Computed values

Q: What does DSH give for ZnBa2H6 in P-3m1, No. 164 (+2.4% biaxial strain in the (0001) plane)?
A: The computed E_gap is 3.14 eV.

Q: What does PBEsol give for Ni2HfSi2 in I4/mmm, No. 139 (at 5 GPa)?
A: The computed E_gap is 0.00 eV.